Computed values

PBEsol predicts that W incorporated on the Pd sublattice in palladium diselenide (Pa-3) (substituted fraction x = 1/8) has an average DOS within approximately ±0.4 eV of the Fermi level of 0.571 states/eV per atom.

PBEsol predicts that Co4In3Sn4Pb (Amm2) has an average DOS within approximately ±0.4 eV of the Fermi level of 0.776 states/eV per atom, a maximum phonon frequency at Γ (simulation cell) of 221.4 cm^-1 and an alloy formation enthalpy from the P4/mbm parent compounds CoInSn and CoSnPb of 0.098 meV atom⁻¹.

LDA predicts that Ta incorporated on the Zr sublattice (next to 12 Zn and 4 Zr) in ScZr3Zn8 (P3m1) (substituted fraction x = 1/9) has an average DOS within approximately ±0.4 eV of the Fermi level of 0.920 states/eV per atom.

HSE06 gives Pb substituting for Al in Ta4AlC3 (P63/mmc) (25% Pb) an average DOS within approximately ±0.4 eV of the Fermi level of 0.269 states/eV per atom.